Mo(110), with half a layer of O in threefold hollows (2×1), F atom (bonded to Si, and to Mo of the surface) of intact adsorbed SiF4, coverage 0.89 per nm² by r2SCAN+rVV10 (remark: partly dissociated, with a bond stretched by over 18%; at best metastable, as a reacted form is lower) => bond length F-Si 1.91 Å, bond length F-Mo (to the surface) 2.10 Å, height above the adsorbate-free surface's top heavy atom 1.0 Å
single gas-phase pair of neutral Kr and Bi atoms, lowest electronic state found, the interaction energy over the bare nuclei's repulsion by scalar-relativistic r2SCAN (remark: not checked against measurements; lacks spin-orbit coupling, which matters here) => screening function (1.1 Å apart) 0.00475, screening function (1.2 Å apart) 0.00351, screening function (1.3 Å apart) 0.00263, screening function (1.4 Å apart) 0.00197, screening function (1.5 Å apart) 0.00148, screening function (1.6 Å apart) 0.00112
metallic rhodium (Fm-3m, No. 225), in shear on (111) along [-1-12], other stresses relaxed by r2SCAN meta-GGA => shear modulus (at small strain) 144 GPa
gas-phase fragmentation of the rearranged CClBr2I⁺ cation to I⁺ and neutral CClBr2 by ωB97M-V//ωB97X-D3(BJ) (remark: not checked against measurements; the ion is at best metastable) => dissociation energy at 0 K 2.37 eV
4H-silicon carbide, Hg incorporated on the Si sublattice, on the hexagonal site of Si, net spin 2 μB at charge 0 and 1 μB at charge -1 by DD-r2SCAN + one-dimensional multiphonon theory with HSE06 coupling (remark: from an extrapolated curve; other routes probably dominate; such values missed their lab check badly, and real capture can be far faster) => direct multiphonon capture cross-section at 300 K (hole capture at charge -1) 1.2e-18 cm²
6-atom Sn nucleus on H-terminated Si(111) (1 H per top Si), lowest form found, unreacted with the surface by r2SCAN+rVV10 (remark: this method missed its lab check) => binding energy per atom against isolated adatoms (positive if bound) 1.95 eV, binding energy per atom against free atoms (positive if bound) 2.75 eV
amorphous Al2O3 with 7.2 OH per nm², Si atom (in C3H7Cl2Si; bonded to C and 2 Cl, and to O of the surface) of reacted Si(nPr)Cl3 (split into C3H7Cl2Si (on O) and Cl (with no bond to the surface)), coverage 0.90 per nm² by r2SCAN ΔSCF on r2SCAN+rVV10 geometries (remark: not checked against measurements; one small patch, and a learned potential made the glass; the surface is metastable, as it has a lower form; other products may be lower) => core-level Si 2p3/2 binding-energy shift (relative to Si bonded to C and 3 Cl in gaseous Si(nPr)Cl3) -0.87 eV, initial-state part of the Si 2p3/2 shift (relative to Si bonded to C and 3 Cl in gaseous Si(nPr)Cl3) -0.20 eV, final-state (screening) part of the Si 2p3/2 shift (relative to Si bonded to C and 3 Cl in gaseous Si(nPr)Cl3) -0.67 eV
a-AlOF, reaction Al* + F* + Al(CH3)3(g) → Al(CH3)* + AlF(CH3)2(g) at a top Al atom (originally bonded to 4 F and 2 O), in a rebuilt form of the surface, 1.39 nm² cell by ωB97M-V//r2SCAN+rVV10 (remark: not checked against measurements; one site of one small amorphous model) => reaction energy of the ligand's uptake -0.03 eV
wurtzite AlN with Ca on 12.5% of the cation sites and Hf on 12.5% of the cation sites, stress-free, one quasi-random Al36Ca6Hf6N48 cell, single domain by r2SCAN meta-GGA (remark: the same calculation in r2SCAN+rVV10 missed its lab check) => piezoelectric constant d33 11.9 pm/V, piezoelectric constant d31 -4.6 pm/V, piezoelectric constant d15 -2.9 pm/V, piezoelectric constant d33,f of a clamped film (along c) 7.60 pm/V
amorphous SiO2 with 4.1×10¹⁴ OH/cm², bis(acetylacetonato)dicarbonylruthenium adsorbed on a full inhibitor layer of acetic acid (bound by AcOH + OH* → C2H3O2* + H2O; 3.4 per nm²), 1.45 nm² cell by HSE06-D3(BJ)//r2SCAN+rVV10 (remark: not checked against measurements; crowded by its periodic images; one patch of a glass that a learned potential made; the slab has a lower form) => molecular adsorption energy (negative if bound) -1.06 eV
HfSiO4 (amorphous), reaction Si-O + H2 → Si-H + H-O of one molecule with one Si-O bond, at one 1.61 Å bond picked as typical, with the attacked Si bonded to 4 O, and the leaving O to 2 Si at an angle of 136° to the bond by r2SCAN on r2SCAN+rVV10 geometries (remark: barely checked against measurements; a learned potential made the glass; probably about 0.2 eV too low, to judge by coupled cluster on molecules; the search is unsure in glasses with a metal; the highest of 2 saddles; the attacked bond doesn't fully break; a higher saddle may lie on the way) => transition-state energy (relative to the free gas and the empty glass) 2.69 eV, activation barrier (from the molecule's lowest state beside the bond) 2.62 eV
Ge–Si bond cleavage in GeH(SiH3)F-SiH3 (a cluster model of SiGe) by OH⁻ in aqueous solution, 3 further explicit waters, etchant at 1 mol/L, associative path by PBE0-D3(BJ)/SMD//B3LYP-D4 (remark: this method missed its lab check; in ωB97M-V/SMD it lies below a neighboring minimum, so is no barrier from that side) => Gibbs energy of the first transition state relative to the separated reactants (Ge-O forms and 2 H transfers, 25 °C) 33.6 kJ/mol
Ce-alloyed polar Pca2₁ Hf0.5Zr0.5O2 with Ce on 12.5% of cation sites, stress-free, one quasi-random Hf14Zr14Ce4O64 cell, uniform polarization reversal through the tetragonal structure by r2SCAN meta-GGA (remark: not checked against measurements) => switching barrier 46.8 meV per formula unit, energy of the reversed state relative to the start, with the dopants left in place 3.4 meV per formula unit, spontaneous polarization (half the charge switched along c) 46.4 μC/cm²
TiP-type HfAs (P63/mmc), r2SCAN structure by DFT (PBEsol) => ballistic conductance per area (across the (0001) plane) 0.209 ×10¹⁵ S/m², ballistic conductance per area (across the (10-10) plane) 0.281 ×10¹⁵ S/m², ballistic conductance per area (across the (11-20) plane) 0.286 ×10¹⁵ S/m², ballistic conductance per area (across the (10-11) plane) 0.277 ×10¹⁵ S/m²
reaction MoO2Br2* + H* → MoO2Br* + HBr* on Si-terminated tetragonal MoSi2(112) by RPBE//rev-vdW-DF2 => activation barrier from the separately adsorbed reactants 1.15 eV
gaseous Ti(NEt2), name: (diethylamido)titanium by ωB97M-V//ωB97X-D3(BJ) (remark: not checked against measurements) => anion vertical detachment energy 0.80 eV